Simulation summary

Calculations on a Ga atom (neighbours O at 1.79, 1.86 and 1.86 Å; nearest metal Zn at 2.55 Å; 1.63 Å from the defect) with the most spin in its sphere at an O vacancy (charge +1; the missing O was bonded to 1 Ga and 2 Zn; nearest metals Ga at 1.6 Å, Zn at 1.7 Å, Zn at 2.6 Å, Ga at 3.0 Å and Zn at 3.7 Å) in amorphous In-Ga-Zn oxide (In:Ga:Zn = 1:3:6) with DFT-r2SCAN (remark: not checked against measurements; a learned potential made the glass; this method's Ga and In couplings were 30 to 70% too small in two measured radicals; the isotropic part lacks core polarization; this form is never the stable one in HSE06) yield an A$_{iso}$(⁶⁹Ga) of 895 MHz, a ⁶⁹Ga hyperfine tensor principal component with the smallest absolute value of 827 MHz, a principal ⁶⁹Ga hyperfine coupling constant of intermediate magnitude of 831 MHz and a largest-magnitude principal component of the gallium-69 hyperfine interaction of 1029 MHz.